| Crystal | Space group | System | Theory | Remark | Formation energy [eV] |
|---|---|---|---|---|---|
| ReTcO₆ | #123 | neutral vacancy on the O sublattice (next to 2 Re), 32-atom simulation cell, with respect to the elemental phases | DFT (PBE) | - | 3.30 |
| Al₂Cu | #164 | neutral Cu interstitial, copper-rich, 27 atoms/cell | DFT (PBEsol) | doubtful: it includes the strain energy of another functional's geometry | 1.03 |
| ThRhGa | #157 | neutral Ga antisite on the Rh site (next to 3 Ga and 6 Th), 27-atom simulation cell, with respect to the elemental phases | SevenNet-0 (machine-learned potential) | - | 0.91 |
| Zn₂SiGeAs₄ | #82 | neutral Si antisite on the Ge site, 40-atom simulation cell, with respect to the elemental phases | PET-MAD-S 1.6+D3(BJ) (machine-learned potential) | - | -0.21 |